Calculations on gaseous SnCl2(NMe3) (name: dichloro(trimethylamine)tin) with ωB97M-V//ωB97X-D3(BJ) yield a Sn 5p contribution to the orbital occupied by the extra electron in the fragmented anion of 88 %, a Cl 3p contribution to the orbital occupied by the extra electron in the fragmented anion of 10 % and an excess-electron orbital RMS radius, dissociated anion of 2.1 Å.